First-principles data

Within rev-vdW-DF2, the reaction Ni(Me-amd)2* → Ni(Me-amd)* + Me-amd* on Al/Ni-terminated NiAl(110) precovered with 7.3 CH3 per nm² (1.64 nm² cell, Me-amd: N,N'-dimethylacetamidinate) is found to have a length of the breaking Ni-N bond in the transition state of 2.36 Å, an abs(ν_imag) at the TS, rigid slab of 44 1/cm, a q_Bader(ads) at the TS of -0.94 e and a ΔZPE‡ (forward) of -0.11 eV.